First-principles data

## rhombohedral Sc2CuAl3 [#166]
r²SCAN results
percentage change in lattice constant a for a volume change of 1%: 0.34
Δc/c_0 in percent at a ΔV/V_0 of 1%: 0.33

## α'-Sr2SiO4
r²SCAN results
percentage change in lattice constant a for a volume change of 1%: 0.24
percent change in lattice parameter b per 1% change in volume: 0.37
Δc/c_0 in percent at a ΔV/V_0 of 1%: 0.39

## Ba2MnZn2As2O2 [I4/mmm]
r²SCAN results
percentage change in lattice constant a for a volume change of 1%: 0.20
Δc/c_0 in percent at a ΔV/V_0 of 1%: 0.60

## TiTaO4 [I41md]
r²SCAN+U results
percentage change in lattice constant a for a volume change of 1%: 0.33
Δc/c_0 in percent at a ΔV/V_0 of 1%: 0.34

## orthorhombic CoTe2 [#58]
r²SCAN results
percentage change in lattice constant a for a volume change of 1%: 0.29
percent change in lattice parameter b per 1% change in volume: 0.35
Δc/c_0 in percent at a ΔV/V_0 of 1%: 0.36

## Tl2HgSiSe4 [I-42m]
r²SCAN+rVV10 results
percentage change in lattice constant a for a volume change of 1%: 0.40
Δc/c_0 in percent at a ΔV/V_0 of 1%: 0.21

## tetragonal Fe2AlO4 [#119]
r²SCAN+U results
remark: In frozen waves, with the same functional and other k-points, the mode nearest to the one at 555i cm⁻¹ lies at 453i, so that frequency is doubtful; In frozen waves, with the same functional and other k-points, the mode nearest to the one at 71 cm⁻¹ lies at 145, so that frequency is doubtful; In frozen waves, with the same functional and other k-points, the mode nearest to the one at 170 cm⁻¹ lies at 151, so that frequency is doubtful; In frozen waves, with the same functional and other k-points, the mode nearest to the one at 544 cm⁻¹ lies at 515, so that frequency is doubtful
percentage change in lattice constant a for a volume change of 1%: 0.36
Δc/c_0 in percent at a ΔV/V_0 of 1%: 0.28

## X1-Lu2SiO5
r²SCAN results
percentage change in lattice constant a for a volume change of 1%: 0.42
percent change in lattice parameter b per 1% change in volume: -0.04
Δc/c_0 in percent at a ΔV/V_0 of 1%: 0.42

## rhombohedral CaCo(CO3)2 [#148]
r²SCAN+U results
percentage change in lattice constant a for a volume change of 1%: 0.19
Δc/c_0 in percent at a ΔV/V_0 of 1%: 0.62

## hexagonal DyCuCd [#189]
r²SCAN results
percentage change in lattice constant a for a volume change of 1%: 0.31
Δc/c_0 in percent at a ΔV/V_0 of 1%: 0.38

## CuAu-type In0.5Ga0.5As
r²SCAN+rVV10 results
percentage change in lattice constant a for a volume change of 1%: 0.35
Δc/c_0 in percent at a ΔV/V_0 of 1%: 0.31

## Ti2GaC MAX phase [#194]
r²SCAN results
percentage change in lattice constant a for a volume change of 1%: 0.31
Δc/c_0 in percent at a ΔV/V_0 of 1%: 0.37

## monoclinic NbS2Br2 [#12]
r²SCAN+rVV10 results
percentage change in lattice constant a for a volume change of 1%: 0.22
percent change in lattice parameter b per 1% change in volume: 0.07
Δc/c_0 in percent at a ΔV/V_0 of 1%: 0.64

## triclinic NH4ZnBP2O8 [#2]
r²SCAN results
percentage change in lattice constant a for a volume change of 1%: 0.34
percent change in lattice parameter b per 1% change in volume: 0.15
Δc/c_0 in percent at a ΔV/V_0 of 1%: 0.40

## orthorhombic LaC6N9 [#63]
r²SCAN results
percentage change in lattice constant a for a volume change of 1%: -0.11
percent change in lattice parameter b per 1% change in volume: 0.51
Δc/c_0 in percent at a ΔV/V_0 of 1%: 0.60

## beta-Mn2V2O7 [C2/m]
r²SCAN+U results
percentage change in lattice constant a for a volume change of 1%: 0.65
percent change in lattice parameter b per 1% change in volume: 0.33
Δc/c_0 in percent at a ΔV/V_0 of 1%: 0.12